At the optB86b-vdW level, a parallel bilayer of MoSe2 in AbA AbA stacking (sites lettered from the bottom, anions in capitals) (remark: not checked against measurements; sensitive to the choice of valence shells) shows an energy relative to AbA BcB stacking of 74.48 meV per unit cell and an interlayer distance between facing atomic planes of 3.794 Å. According to HSE06-D3(BJ) on r²SCAN+rVV10 geometries, AA-stacked bilayer WS$_{2}$ (parallel, AbA AbA) (with -4% biaxial strain applied, stacking notation starts at the bottom, capitals mark anions) (remark: not checked against measurements; sensitive to the layer spacing, which this method didn't relax) has an energy relative to AbA BcB stacking of 111.51 meV per unit cell. At the HSE06-D3(BJ) on r²SCAN+rVV10 geometries level, a bilayer of WSSe (S-W-Se from the bottom) on MoSSe (S-Mo-Se from the bottom) in AbA CaC stacking (sites lettered from the bottom, anions in capitals, strained to a common lattice) (remark: not checked against measurements; sensitive to the layer spacing, which this method didn't relax) shows an energy relative to AbA BcB stacking of 8.95 meV per unit cell. According to rev-vdW-DF2, a parallel bilayer of MoS2 in AbA AbA stacking (at -1% biaxial strain, sites lettered from the bottom, anions in capitals) (remark: not checked against measurements; sensitive to the choice of valence shells) has an energy relative to AbA BcB stacking of 68.67 meV per unit cell and an interlayer distance between facing atomic planes of 3.634 Å. At the rev-vdW-DF2 level, bilayer WSe$_{2}$ (0° twist, halfway between AbA BcB and AbA CaC) (with -2% biaxial strain applied, stacking notation starts at the bottom, capitals mark anions) (remark: not checked against measurements; sensitive to the choice of valence shells) shows an energy relative to AbA BcB stacking of 14.91 meV per unit cell and an interlayer distance between facing atomic planes of 3.324 Å. At the rev-vdW-DF2 level, a bilayer of H-WSTe (S-W-Te from the bottom) on MoSe2 midway between AbA BcB and AbA CaC stacking (stacking sequence read from the bottom up, capital letters denote anions, lattice-matched by strain) (remark: not checked against measurements; sensitive to the choice of valence shells) shows an energy relative to AbA BcB stacking of 21.72 meV per unit cell and an interlayer distance between facing atomic planes of 3.165 Å. At the RPA@PBEsol on r²SCAN+rVV10 geometries level, a bilayer of H-WSTe (S-W-Te from the bottom) on WSe2 midway between AbA BcB and AbA CaC stacking (stacking sequence read from the bottom up, capital letters denote anions, lattice-matched by strain) (remark: not checked against measurements; sensitive to the layer spacing, which this method didn't relax) shows an energy relative to AbA BcB stacking of 17.39 meV per unit cell.